Calculated properties

[r2SCAN meta-GGA] w-GaN with 6.25% Si and 2.08% compensating vacancies on the cation sublattice, stress-free, one Ga₄₄Si₃N₄₈ SQS, most favourable unconstrained ferroelectric reversal path identified in a cell of 48 f.u. (remark: not checked against measurements): polarization reversal barrier = 92.2 meV per formula unit
[r2SCAN+rVV10] polar orthorhombic (Pca21) HfO2 with Zr on 25% of the cation sites, with the dopants filling adjacent cation planes in turn, normal to the polar phase's b axis, stress-free, Hf24Zr8O64 cell, uniform polarization reversal with oxygen crossing the cation planes, through Pbcm (remark: not checked against measurements): polarization reversal barrier = 158.2 meV per formula unit, energy difference between the reversed and initial states at fixed dopant positions = -0.1 meV per formula unit, P_s = ΔP/2 along the c axis = 67.7 μC cm⁻²
[DFT (PBEsol)] polar orthorhombic (Pca21) HfO2 with Sc on 3.12% of the cation sites and Ta on 3.12% of the cation sites, stress-free, one quasi-random Hf30ScTaO64 cell, uniform polarization reversal with oxygen crossing the cation planes, through Pbcm (remark: not checked against measurements): polarization reversal barrier = 168.4 meV per formula unit, energy difference between the reversed and initial states at fixed dopant positions = -0.1 meV per formula unit, P_s = ΔP/2 along the c axis = 67.9 μC cm⁻²
[DFT (PBEsol)] wurtzite Al0.75Sc0.25N with Y on 16.7% of the cation sites, stress-free, one quasi-random Al28Sc12Y8N48 cell, lowest unconstrained path found for polarization reversal in 48 formula units (remark: not checked against measurements): polarization reversal barrier = 42.1 meV per formula unit